{"compound": "In-Ga-Zn oxide (amorphous, 2:1:1 metal atomic ratio)", "system": "Zn atom (bonded to 4 O; to 5 O without the defect; 2.63 Å from the defect) at an O vacancy with one H 2.3 Å away (charge -1; as H on metal; the missing O was bonded to 1 In, 1 Ga and 1 Zn; the metals nearest to the vacant site are Ga at 1.6 Å, In at 1.8 Å, Zn at 2.6 Å, Zn at 2.9 Å and Ga at 3.4 Å)", "method": "HSE06 on r2SCAN geometries", "remark": "such values missed their lab check; a learned potential made the glass; metals trap two of the electrons, and in HSE06 such forms are almost never as stable as charge +1", "nuclear quadrupole coupling constant C_Q of ⁶⁷Zn [MHz]": 33.1}
{"compound": "α-alumina", "space_group": "R-3c", "system": "(Ga_{Al} + Y_{Al}) complex, most stable configuration of each charge state", "method": "HSE06", "remark": "not checked against measurements", "formation energy relative to the unstrained crystal at -1.5% hydrostatic volume strain, defect charge 0 [meV]": 395, "formation energy relative to the unstrained crystal at +1.5% hydrostatic volume strain, defect charge 0 [meV]": -386, "E_form(ε_biax = -2%) − E_form(ε_biax = 0), (001) plane, q = 0 [meV]": 1061, "E_form(ε_biax = +2%) − E_form(ε_biax = 0), (001) plane, q = 0 [meV]": -998, "change in defect formation energy at -1% strain under uniaxial stress along [100] for charge state 0, most favorable orientation [meV]": 180, "change in defect formation energy at +1% strain under uniaxial stress along [100] for charge state 0, most favorable orientation [meV]": -181}
{"compound": "bare MgO(100)", "system": "surface Mg atom (bonded to 5 O, and to F of the adsorbate; level with the adsorbate-free surface's top heavy atom) beside intact adsorbed XeF2, coverage 0.71 per nm²", "method": "r2SCAN ΔSCF on r2SCAN+rVV10 geometries", "remark": "its lab check passed, but had no case like this; at best metastable, as a reacted form is lower", "Mg 2p3/2 core-level shift with respect to the substrate line [eV]": 0.54, "initial-state component of the Mg 2p3/2 binding energy shift with respect to the substrate line [eV]": 0.34, "final-state (screening) contribution to the Mg 2p3/2 binding energy shift from the substrate line [eV]": 0.20}
{"compound": "Si(OH)3–N(CH3)SiH3 + H2O (aqueous Si–N cleavage, SiCN cluster model)", "system": "3 additional explicit water molecules, pure water, associative mechanism", "method": "ωB97M-V/C-PCM//B3LYP-D4", "remark": "this method missed its lab check; in ωB97M-V/SMD it lies below a neighboring minimum, so is no barrier from that side", "G(TS1) − G(separated reactants) for Si–O formation at 25 °C [kJ/mol]": 81.3}
{"compound": "wurtzite AlN", "space_group": "P63mc", "system": "Zr on Al's site next to interstitial H, charge +1, spin 1/2, about Cs symmetry, nucleus: Al with 4 N at 1.88 to 1.90 Å, 4.06 Å from the atom with the most spin", "method": "DD-PBE0 on HSE06 geometries", "remark": "this charge is never the stable one", "²⁷Al quadrupolar coupling constant [MHz]": 3.04, "N↑ − N↓ in the atom's Voronoi cell [electrons]": 0.009}
{"compound": "amorphous In-Zn oxide (In:Zn = 1:2)", "system": "In atom (bonded to 4 O; to 5 O without the defect; 2.64 Å from the defect) at an O vacancy (charge +2; the missing O was bonded to 2 In and 2 Zn; nearest metals Zn at 2.2 Å, In at 2.5 Å, Zn at 2.6 Å, In at 2.6 Å and Zn at 3.3 Å)", "method": "r²SCAN", "remark": "such values missed their lab check, which had only other elements; a learned potential made the glass", "indium-115 quadrupolar coupling C_Q [MHz]": 164, "electric field gradient asymmetry parameter": 0.66}
{"compound": "InP(110) slab, initially bare, with I surface coverage of 4.1 atoms per square nanometre", "system": "removal of one surface atom as InI(g), surface area of 1.47 nm² per cell", "method": "r2SCAN+rVV10", "remark": "not checked against measurements; a rebuilt layer, which a real surface needn't reach; an upper bound", "energy required for removal at the least strongly held site found, any ligands being taken from the surface [eV]": 3.30}
{"compound": "an extra Rh atom in densified amorphous SiO2", "system": "charge -1, Fermi level at mid-gap, mean over cells' lowest sites", "method": "r²SCAN", "remark": "not checked against measurements; the glass is a bond-switching model", "insertion energy relative to bulk Rh [eV]": 5.12, "solution energy with a gas-phase Rh atom as reference [eV]": -0.28}
{"compound": "Si dangling bond (backed by two Si and one O) with added Br near the interface of SiO2 on Si0.75Ge0.25(001) strained to Si", "system": "in the Si0.75Ge0.25, 0.8 Å away from interface 2", "method": "r²SCAN", "remark": "one site in one model; the site was built around H, so may be tight; a lower structure may be missing; not checked against measurements", "Br binding energy at fixed charge state q = 0 (free-atom reference, positive = bound) [eV]": 1.66, "bromine binding energy referenced to the free atom (Fermi energy at the Si0.75Ge0.25 valence-band maximum, positive if favourable) [eV]": 1.60, "binding energy relative to an isolated Br atom with the Fermi level at midgap of Si0.75Ge0.25 (positive = bound) [eV]": 1.66, "E_bind(Br) (isolated-atom reference, exothermic positive, E_F = E_CBM of Si0.75Ge0.25) [eV]": 1.66}
{"compound": "SiF2(CH3)2 adsorbed on the Pt (111) facet", "method": "optB88-vdW//rev-vdW-DF2", "remark": "the same calculation in rev-vdW-DF2 missed its lab check", "E_ads (negative if bound) [eV]": -0.51, "formation energy (gas-phase reference states: CH4, SiH4, HF, H2) [eV]": -2.95}
{"compound": "silicon vacancy close to the Si(001)/Si4O5N2 interface", "system": "3.4 Å from interface 1 into the Si, bonded to 4 Si atoms", "method": "HISS", "remark": "one site in one model; a nearby site is lower; a lower state of another sort isn't counted; a broken-symmetry spin state; the same calculation in HSE06 missed its lab check", "Hubbard U of the defect level, U_eff, with q = +1 as the middle charge state [eV]": 0.25, "Hubbard U of the defect level, U_eff, with q = 0 as the middle charge state [eV]": 0.88}
{"compound": "In2O3:B (Ia-3, [B] = 9.5×10²⁰ cm⁻³, 3.12% of In sites)", "system": "ordered array of neutral impurities, 6 nearest-neighbor O, pure host's r2SCAN lattice, local symmetry 1, spin-orbit coupling neglected", "method": "r²SCAN", "remark": "not checked against measurements; another form is close in energy, and other methods may prefer it", "doped-to-undoped conduction band velocity ratio at the filling level for one electron per dopant, corrected for supercell band folding": 0.97, "spectral weight of the unfolded conduction band at the hypothetical E_F for n = N_dopant [%]": 92, "B-derived fraction of the conduction band (CB) at the nominal Fermi level for one electron per impurity [%]": 0.3, "percentage contribution of the replaced atom to the undoped conduction band, at the level it would fill to if each dopant gave one electron [%]": 1.7}
{"compound": "Pt substituting for one Ti atom at a depth of 0.4 Å in Si/Ti-terminated TiSi(210)", "system": "cell axes ordered b < c < a", "method": "rev-vdW-DF2", "remark": "this method missed its lab check on pure metals", "reaction energy ΔE for host + Pt(s) → Pt-substituted host + Ti(s) [eV]": -0.01, "impurity segregation energy, E(this site) − E(same site type 5.1 Å deep) [eV]": -1.75}
{"compound": "aqueous Si-H bond oxidation of Si(OH)3-H by H2O2 (with NH3)", "system": "3 more explicit waters, c(etchant) = 1 mol/L, etchant preassembled, oxidation in multiple steps", "method": "r2SCAN-D4/SMD//B3LYP-D4", "remark": "this method missed its lab check; the change with temperature is unreliable", "common logarithm of the transition-state theory (TST) rate per bond per second with 1 molar pre-associated etchant at 80 °C": 5.4}
{"compound": "4H-SiC", "space_group": "P63mc", "system": "Ge on Si's site next to S on C's site, on the hexagonal site of C and the hexagonal site of Si, net spin 1 μB at charge +1 and 0 μB at charge 0", "method": "HISS", "remark": "the pair isn't bound at some charges; such values missed their lab check", "reorganisation energy λ for q = +1, starting at the q = 0 equilibrium geometry [eV]": 0.68, "dimensionless Huang–Rhys coupling constant S for the defect relaxing in charge state +1 from its charge 0 geometry": 12, "effective vibrational quantum ħΩ at charge +1 along the generalized coordinate Q between charge states +1 and 0 [meV]": 54, "reorganisation energy λ for q = 0, starting at the q = +1 equilibrium geometry [eV]": 0.45, "dimensionless Huang–Rhys coupling constant S for the defect relaxing in charge state 0 from its charge +1 geometry": 7.2, "effective vibrational quantum ħΩ at charge 0 along the generalized coordinate Q between charge states +1 and 0 [meV]": 57}
{"compound": "Os on Pd's site in free-standing monolayer PdSe2 (pentagonal)", "method": "r2SCAN+rVV10", "remark": "not checked against measurements", "formation energy when neutral (from hcp Os and fcc Pd) [eV]": 2.81}
{"compound": "ruthenium", "space_group": "P63/mmc", "system": "(0001) cleavage through a layer of substitutional Ta on Ru sites, tantalum sheet concentration 5.26/nm², equivalent to 1 in every 3 primitive planar cells, neutral supercell, split at an interlayer distance of 2.13 Å", "method": "r2SCAN+rVV10 on r2SCAN geometries", "remark": "not checked against measurements", "W_sep(with Ta) − W_sep(pure) per Ta atom for rigid cleavage [eV]": -0.22, "critical stress σ_c for rigid cleavage, estimated at the r²SCAN peak-stress opening [GPa]": 40.4, "relative change in maximum cleavage stress with respect to the pristine crystal, estimated at the separation where the r²SCAN traction peaks [%]": -3.8}
{"compound": "aqueous oxidation of the Si-H bond of Si-H at a corner of a ten-atom cage cut from silicon and capped with H, as on a (111) face (a cluster model of silicon) by H2O2 with NH3", "system": "3 more explicit waters, c(etchant) = 1 mol/L, etchant preassembled, oxidation in multiple steps", "method": "r2SCAN-D4/SMD//B3LYP-D4", "remark": "this method missed its lab check", "Gibbs energy of activation at 25 °C taken as the largest increase from the reactants or any preceding minimum [kJ/mol]": 66.7, "common logarithm of the transition-state theory (TST) rate per bond per second with 1 molar pre-associated etchant at 25 °C": 1.1}
{"compound": "clean Ir(111)", "system": "ordered monolayer of the phosphonic acid C6H7O3P (R-PO(OH)2 → RPO3* + H2, R = phenyl), 2-molecule cell, 5.24 molecules/nm²", "method": "optB88-vdW on rev-vdW-DF2 geometries", "remark": "this kind of calculation missed its lab check; such changes were mostly too negative; noisy by about 0.05 eV", "coating-induced work function change [eV]": -2.13}
{"compound": "aqueous cleavage of the Si-O bond of Si(CH=CH2)(CH3)2-OSiH3 (a cluster model of a silylated oxide or low-k film) by water", "system": "microsolvated by 3 additional waters, in pure water, direct adduct-free channel", "method": "r2SCAN-D4/SMD//B3LYP-D4", "remark": "this method missed its lab check", "G(reactant complex) − G(separated reactants) at 25 °C [kJ/mol]": 18.8, "Gibbs energy at 25 °C of the activated complex (forming Si···O, breaking Si···O, transfer of 4 H) minus that of the isolated reactants [kJ/mol]": 124.2, "G(product complex) − G(separated reactants) at 25 °C [kJ/mol]": 26.4}
{"compound": "reaction Rh(C2H4)2(Cp)* → Rh(cyclo[CCHCHCHCH])(C2H4)2* + H* on Rh(211) precovered with 11.2 H per nm²", "system": "in-plane cell area 1.78 nm²", "method": "r2SCAN+rVV10//rev-vdW-DF2", "remark": "the same calculation in rev-vdW-DF2 missed its lab check on clean surfaces' barriers; the slab's lower magnetic state isn't used", "apparent activation energy relative to the gas-phase reactant [eV]": -2.19}
{"compound": "monoclinic hafnium oxide", "space_group": "P21/c", "system": "(Sr_{Hf} + H_{i}) complex, charge 0, spin 1/2, about C1 symmetry, nucleus: Hf with 7 O at 2.04 to 2.23 Å, 3.06 Å from the atom with the most spin", "method": "PBEsol on HSE06 geometries", "remark": "this charge is never the stable one; the isotropic part lacks core polarization", "isotropic component of the ¹⁷⁷Hf hyperfine tensor [MHz]": -6.82, "¹⁷⁷Hf anisotropic hyperfine parameter b (A∥ = a + 2b) [MHz]": -0.26}
{"compound": "reaction Ti(N(CH3)2)3(Cp)* → Ti(CH3NCH2)(N(CH3)2)2(Cp)* + H* on N/Ti-terminated TiN(100)", "method": "rev-vdW-DF2", "remark": "this method puts whole depositions too far uphill", "reaction energy E_rxn, non-interacting separate adsorbates [eV]": -0.14}
{"compound": "GaN:Mg,Si (16.7 and 16.7 cat%, respectively), layered hexagonal structure with the layers fixed flat", "system": "pinned to the wurtzite polymorph's (0001) surface mesh, biaxial in-plane strain of +2%, cation disorder from a single Ga32Mg8Si8N48 SQS", "method": "r²SCAN", "remark": "not checked against measurements", "energy difference from the wurtzite film, E − E_film(wurtzite) [meV per formula unit]": 434.2}